Computed values

rev-vdW-DF2 run on surface decomposition of Mo(CH₂CCH₂)* to Mo* + CH₂CCH₂* over Mo(321) (remark: this method missed its lab check) finished: activation barrier from the adsorbed reactant = 0.85 eV